Calculated properties

At the binary-encounter-Bethe (BEB) theory on Hartree-Fock orbitals with an ωB97M-V threshold level, gaseous CoBr2 (name: cobalt dibromide) (remark: not checked against measurements) shows a total electron-impact ionization cross section at 12 eV of 0.211 Å².